Computed values

BaZnO2 (Pna21), (100) surface, 15.8 Å film; r2SCAN; E_vac − E_CBM: 0.53 eV
rhombohedral SnGeSeTe (11-20) surface (R3m, no. 160), 6.3 Å film; r2SCAN; E_vac − E_CBM: 4.19 eV
Mg4NiO5 (C2/m), (100) surface, 12.8 Å film; HSE06; E_vac − E_CBM: 3.62 eV
BaNb2O6 (C2/m), (110) surface, 10.8 Å film; r2SCAN; E_vac − E_CBM: 2.63 eV
AlAsSiS (P3m1), sheet, 3 layers; r2SCAN+D4+SOC (remark: doubtful); E_vac − E_CBM: 5.30 eV
orthorhombic SrZnO2 (1 0 0) surface (Pnma, no. 62), 5.8 Å film; PBEsol (remark: doubtful: the cells may differ in a second way, such as a distortion that only some of them made, so their differences needn't come from the stated change); E_vac − E_CBM: 3.57 eV
ZrSnS4, ultrathin sheet; GAM; E_vac − E_CBM: 6.10 eV
CaHI (P4/nmm), sheet, 1 layer; TASK; E_vac − E_CBM: 1.73 eV
monoclinic LaBiO2Se (0 1 0) surface (P21/m, no. 11), 4.1 Å film; r2SCAN; E_vac − E_CBM: 1.97 eV
MgCdSSe (Pmn21), (100) surface, 10.4 Å film; r2SCAN+rVV10; E_vac − E_CBM: 3.70 eV
orthorhombic Ag2CrGaF8 (0 1 0) surface (Cmmm, no. 65), 3.8 Å film; HSE06; E_vac − E_CBM: 3.92 eV
monoclinic SnI2 (C2/m, no. 12), ultrathin sheet, 1 layer; HSE03; E_vac − E_CBM: 3.68 eV
TaGaOCl4 (C2), sheet, 3 layers; rVV10; E_vac − E_CBM: 5.34 eV
WMoS4, neutral Mo vacancy in a sheet, 24-atom cell; HSE06; E_vac − E_CBM: 5.54 eV
orthorhombic MgHg4SeTe4 (0 1 0) surface (Imm2, no. 44), 9.1 Å film; LDA; E_vac − E_CBM: 4.51 eV
CaZnTeO5 (C2/c), (010) surface, 9.2 Å film; BEEF-vdW; E_vac − E_CBM: 4.67 eV
TlMnVCl6 (P312), (11-20) surface, 9.5 Å film; r2SCAN; E_vac − E_CBM: 5.61 eV
orthorhombic CdTe (1 0 0) surface (Pmmn, no. 59), 11.5 Å film; PBEsol; E_vac − E_CBM: 4.05 eV; vs lab value: CdTe (cubic, F-43m): electron affinity = 4.28 eV
orthorhombic BaCaZnP2 (1 0 0) surface (Cmc21, no. 36), 4.2 Å film; r2SCAN; E_vac − E_CBM: 1.29 eV
monoclinic LiH2N (C2/c, no. 15), ultrathin sheet, 2 layers; rVV10; E_vac − E_CBM: 1.90 eV
Ge2STe (P21/m), (010) surface, 10.0 Å film; LDA; E_vac − E_CBM: 4.29 eV
AgNiO2, (001)-cut slab, about 7 Å thick (on the ordered crystal's own axes); r2SCAN; E_vac − E_CBM: 5.11 eV
tetragonal CaSn2S3 (1 1 0) surface (I4/mmm, no. 139), 8.6 Å film; optPBE-vdW; E_vac − E_CBM: 3.39 eV
orthorhombic In2SeS (1 1 0) surface (Pmn21, no. 31), 3.8 Å film; r2SCAN+D4; E_vac − E_CBM: 4.24 eV